Simulation summary

Crystal & Case & Functional & Remark & Reactant E$_{ad}$ (negative for exothermic adsorption) [eV] & Energy change on forming the product from the separated reactants [eV] \\
\hline
2×1-reconstructed Si(001) with all other surface sites terminated by Cl & reaction SiH2Br2(g) → SiH2Br* + Br* (dissociative adsorption) at the two atoms of one dimer (bare Si and bare Si), in-plane supercell area of 2.36 nm² & HSE06-D3(BJ)//r2SCAN+rVV10 with a ωB97M-V cluster correction & not checked against measurements & -0.92 & -2.51 \\